NiMnTe3 (R-3) by r2SCAN (remark: metallic, and in good metals electrons carry most of the heat) → bulk over shear modulus 2.49, longitudinal sound speed 3.36 km/s, transverse sound speed 1.72 km/s, mean sound speed 1.93 km/s, Debye temperature 199 K, minimum lattice thermal conductivity 0.46 W/(m K)
RbLiS (P4/nmm, tetragonal) by r2SCAN → bulk over shear modulus 1.66, longitudinal sound speed 4.09 km/s, transverse sound speed 2.36 km/s, mean sound speed 2.62 km/s, Debye temperature 272 K, minimum lattice thermal conductivity 0.60 W/(m K)
Mg3Pd4Sn (I4/mmm, tetragonal) by r2SCAN (remark: metallic, and in good metals electrons carry most of the heat) → bulk over shear modulus 3.29, longitudinal sound speed 4.49 km/s, transverse sound speed 2.09 km/s, mean sound speed 2.35 km/s, Debye temperature 276 K, minimum lattice thermal conductivity 0.75 W/(m K)
PdAgAuIn (I-4m2, tetragonal) by r2SCAN (remark: metallic, and in good metals electrons carry most of the heat) → bulk over shear modulus 5.42, longitudinal sound speed 3.58 km/s, transverse sound speed 1.38 km/s, mean sound speed 1.56 km/s, Debye temperature 180 K, minimum lattice thermal conductivity 0.53 W/(m K)
CaRuO3 (R-3, rhombohedral) by r2SCAN → bulk over shear modulus 2.76, longitudinal sound speed 6.58 km/s, transverse sound speed 3.25 km/s, mean sound speed 3.65 km/s, Debye temperature 469 K, minimum lattice thermal conductivity 1.4 W/(m K) [experiment: CaRuO3 (orthorhombic distorted perovskite, Pnma): Debye temperature = 370 K (ceramic, calorimetric, from T^3 term, 3-10 K, thermal-relaxation calorimetry)]
FeZn3 (Pm-3m) by r2SCAN (remark: metallic, and in good metals electrons carry most of the heat) → bulk over shear modulus 2.08, longitudinal sound speed 4.95 km/s, transverse sound speed 2.68 km/s, mean sound speed 2.99 km/s, Debye temperature 378 K, minimum lattice thermal conductivity 1.0 W/(m K)
Ti4NbAu3 (P4/mmm, tetragonal) by r2SCAN (remark: metallic, and in good metals electrons carry most of the heat) → bulk over shear modulus 3.83, longitudinal sound speed 4.27 km/s, transverse sound speed 1.88 km/s, mean sound speed 2.12 km/s, Debye temperature 245 K, minimum lattice thermal conductivity 0.67 W/(m K)
Fe9Rh7 (Pm-3m) by r2SCAN (remark: metallic, and in good metals electrons carry most of the heat) → bulk over shear modulus 2.19, longitudinal sound speed 5.94 km/s, transverse sound speed 3.16 km/s, mean sound speed 3.53 km/s, Debye temperature 445 K, minimum lattice thermal conductivity 1.2 W/(m K)
Sr2Ir4ZnGa3 (P-4m2, tetragonal) by r2SCAN (remark: metallic, and in good metals electrons carry most of the heat) → bulk over shear modulus 2.96, longitudinal sound speed 4.08 km/s, transverse sound speed 1.97 km/s, mean sound speed 2.21 km/s, Debye temperature 247 K, minimum lattice thermal conductivity 0.63 W/(m K)
BaSr2In2As4 (C2/m, monoclinic) by r2SCAN+rVV10 → bulk over shear modulus 1.82, longitudinal sound speed 3.64 km/s, transverse sound speed 2.05 km/s, mean sound speed 2.28 km/s, Debye temperature 221 K, minimum lattice thermal conductivity 0.46 W/(m K)
GdCo9Si4 (I4/mcm, tetragonal) by r2SCAN (remark: metallic, and in good metals electrons carry most of the heat) → bulk over shear modulus 2.64, longitudinal sound speed 6.18 km/s, transverse sound speed 3.10 km/s, mean sound speed 3.48 km/s, Debye temperature 451 K, minimum lattice thermal conductivity 1.3 W/(m K)
C17H9Cl2NO3Pb (P-1, triclinic) by r2SCAN+rVV10 → bulk over shear modulus 2.86, longitudinal sound speed 2.91 km/s, transverse sound speed 1.42 km/s, mean sound speed 1.60 km/s, Debye temperature 212 K, minimum lattice thermal conductivity 0.64 W/(m K)
Cl (Cmce, orthorhombic) by r2SCAN+rVV10 → bulk over shear modulus 1.83, longitudinal sound speed 3.03 km/s, transverse sound speed 1.71 km/s, mean sound speed 1.90 km/s, Debye temperature 192 K, minimum lattice thermal conductivity 0.41 W/(m K) [experiment: Debye temperature = 115 K (solid)]
Sr3Sn2As4 (P2_1/c, monoclinic) by r2SCAN+rVV10 → bulk over shear modulus 1.55, longitudinal sound speed 4.06 km/s, transverse sound speed 2.39 km/s, mean sound speed 2.65 km/s, Debye temperature 256 K, minimum lattice thermal conductivity 0.52 W/(m K)
Zr2Ni12P7 (P-6) by r2SCAN (remark: metallic, and in good metals electrons carry most of the heat) → bulk over shear modulus 2.55, longitudinal sound speed 6.52 km/s, transverse sound speed 3.31 km/s, mean sound speed 3.71 km/s, Debye temperature 486 K, minimum lattice thermal conductivity 1.4 W/(m K)
Mg3Zr5 (Pmm2, orthorhombic) by r2SCAN (remark: metallic, and in good metals electrons carry most of the heat) → bulk over shear modulus 2.41, longitudinal sound speed 4.70 km/s, transverse sound speed 2.43 km/s, mean sound speed 2.72 km/s, Debye temperature 285 K, minimum lattice thermal conductivity 0.66 W/(m K)